Calculated properties

Calculations on a substitutional iodine impurity at the tellurium site (ITe) in Sc2TeSe (P6_3/mmc) (1 of 8 replaced) with OFR2 (remark: doubtful: it includes the strain energy of another functional's geometry) yield a substitution energy E_sub of 1.00 eV.